Computed values

Q: What does DFT-HSE06 give for IrBa3O6 (Fm-3m, #225)?
A: The theoretical band gap is 1.80 eV.

Task: estimate the r2SCAN+U result for NiRhO4 (P2/m).
Answer: real dielectric function ε_1(633 nm) -2.7 and ε_2 at 633 nm 11

Task: estimate the DFT-r2SCAN result for BaKOF (R3m, #160).
Answer: formation energy relative to the convex hull 58 meV/atom, cohesion energy 4.44 eV/atom and mass per unit volume 4.20 g/cm3

Q: What does r2SCAN+rVV10 give for LaCeH2Br4 (P-6m2)?
A: The E_form is -1.79 eV/atom.

Q: What does DFT-r2SCAN give for cubic silicon diphosphide?
A: The Si 3p partial density of states at the Fermi level per eV per Si atom is 0.013 and the P 3p partial density of states at the Fermi level per eV per P atom is 0.13.

Task: estimate the DFT-r2SCAN result for Ir2NbHfLa (I-4m2, #119) (remark: metallic, and in good metals electrons carry most of the heat).
Answer: Pugh's ratio B/G 3.20, v_l 4.16 km/s, S-wave velocity V_S 1.95 km/s, Debye sound velocity v_D 2.20 km/s, Debye temperature T_D 235 K and glass limit of κ_lat 0.58 W/m·K

Q: What does r2SCAN+rVV10 give for La2SiTe (P63/mmc, #194)?
A: The La–Si nearest-neighbor distance is 3.07 Å and the La–Te nearest-neighbor distance is 3.35 Å.

Q: What does DFT-r2SCAN give for Sn2Ti4C (I4/mmm, #139)?
A: The total DOS at the Fermi energy calculated with SOC is 0.42 per eV per atom.

Q: What does DFT-HSE06 give for Cu2BaF8 (C2, #5)?
A: The theoretical band gap is 3.42 eV.

Q: What does DFT-r2SCAN give for Zn2AuLaGe (Imm2, #44)?
A: The total DOS at the Fermi energy calculated with SOC is 0.33 per eV per atom.

Q: What does r2SCAN+rVV10 give for CoTeS (P3m1, #156)?
A: The reflectance at a wavelength of 450 nm is 47 %, the reflectance at a wavelength of 550 nm is 54 %, the reflectance at a wavelength of 633 nm is 49 % and the reflectance at a wavelength of 650 nm is 48 %.

Task: estimate the DFT-r2SCAN result for SnGaPdSr (R3m, #160).
Answer: real dielectric function ε_1(633 nm) -5.4 and ε_2 at 633 nm 11

Task: estimate the r2SCAN+rVV10 result for Ga2Te5 (digallium pentatelluride) (C2/m, #12).
Answer: single-crystal elastic constant C44 21.3 GPa, single-crystal elastic constant C55 13.4 GPa, single-crystal elastic constant C66 12.3 GPa, single-crystal elastic constant C15 1.7 GPa, single-crystal elastic constant C25 -3.8 GPa and single-crystal elastic constant C35 5.4 GPa

Q: What does DFT-r2SCAN give for DyAg2In (Fm-3m)?
A: The Bader volume averaged over Dy sites is 16.7 Å^3, the Bader volume averaged over Ag sites is 22.1 Å^3 and the Bader volume averaged over In sites is 22.2 Å^3.

Task: estimate the DFT-r2SCAN result for calcium sulfate hemihydrate (Ca2(SO4)2·H2O) (C2, #5).
Answer: electron effective mass at 9° from the c axis 0.60 m_e and m_e* perpendicular to that axis 0.58 m_e

Task: estimate the r2SCAN+rVV10 result for C15H14BrMnN2O3S (P-1).
Answer: E_form -0.21 eV/atom